DFT results

At the B2GP-PLYP-D3(BJ)//ωB97X-D3(BJ) level, the gas-phase dissociative electron attachment e⁻ + Zn(CH2tBu)Cl → Zn(CH2tBu)⁻ + Cl (remark: not checked against measurements) shows a thermochemical threshold energy at 0 K of 3.82 eV.